{"formula": "CuCrS2", "sg": "P63mc", "case": "double counting: following, bands: r2scan, kelvin: 600, wavelength: 633", "xc": "r2SCAN+DMFT at 600 K with no U on the anions", "reflectance at 633 nm by DMFT [%]": 43, "absorption coefficient at 633 nm by DMFT [per μm]": 35.5, "photon energy at which an insulator's absorption reaches 5 per μm by DMFT [eV]": 1.1, "solar absorptance of an insulator's 200 nm film by DMFT [%]": 82}
{"formula": "Nb6V3O11", "sg": "P-3m1", "case": "double counting: following, bands: r2scan, kelvin: 600, wavelength: 633", "xc": "r2SCAN+DMFT at 600 K with no U on the anions", "reflectance at 633 nm by DMFT [%]": 38, "absorption coefficient at 633 nm by DMFT [per μm]": 17.1}
{"formula": "CrVWO6", "sg": "P42nm", "case": "double counting: following, bands: r2scan, kelvin: 600, wavelength: 633", "xc": "r2SCAN+DMFT at 600 K with no U on the anions", "reflectance at 633 nm by DMFT [%]": 22, "absorption coefficient at 633 nm by DMFT [per μm]": 9.9, "photon energy at which an insulator's absorption reaches 5 per μm by DMFT [eV]": 1.3, "solar absorptance of an insulator's 200 nm film by DMFT [%]": 76}
{"formula": "V2WO6", "sg": "P42/mnm", "case": "double counting: following, bands: r2scan, kelvin: 600, wavelength: 633", "xc": "r2SCAN+DMFT at 600 K with no U on the anions", "reflectance at 633 nm by DMFT [%]": 19, "absorption coefficient at 633 nm by DMFT [per μm]": 11.0, "photon energy at which an insulator's absorption reaches 5 per μm by DMFT [eV]": 0.8, "solar absorptance of an insulator's 200 nm film by DMFT [%]": 83}
{"formula": "AlVWO6", "sg": "P42nm", "case": "double counting: following, bands: r2scan, kelvin: 600, wavelength: 633", "xc": "r2SCAN+DMFT at 600 K with no U on the anions", "reflectance at 633 nm by DMFT [%]": 18, "absorption coefficient at 633 nm by DMFT [per μm]": 3.9, "photon energy at which an insulator's absorption reaches 5 per μm by DMFT [eV]": 2.3, "solar absorptance of a 200 nm film by DMFT [%]": 45}
{"formula": "GeNi₃O₆", "sg": "R3", "case": "double counting: following, bands: r2scan, kelvin: 600, wavelength: 633", "xc": "r2SCAN+DMFT at 600 K with no U on the anions", "reflectance at 633 nm by DMFT [%]": 20, "absorption coefficient at 633 nm by DMFT [per μm]": 12.2, "photon energy at which an insulator's absorption reaches 5 per μm by DMFT [eV]": 1.1, "solar absorptance of a 200 nm film by DMFT [%]": 79}